| Formula | Symmetry | Functional | Remark | Result |
|---|---|---|---|---|
| Ca2FeN2 | C2/m, No. 12 | MS0 | not the ground state | magnetic moment per atom 0.40 μB per atom |
| C18H10F2N2 | P2_1/c, No. 14 | PBEsol+D3(BJ) | doubtful | electron effective mass m* 3.04 m_0 |